DFT results

[PET-OMAD-S (machine-learned potential)] Cu2Ti4SbP5 [No. 42]: formation energy per atom = -0.6 eV per atom
[PBEsol] RbAgPtF6 [No. 149]: minimum optical phonon frequency ω_min at the Γ point (imaginary modes negative) = 29.88 1/cm, ⟨ε∞⟩ = 2.434, mean long-wavelength refractive index = 1.560, birefringence (ne − no) = -0.168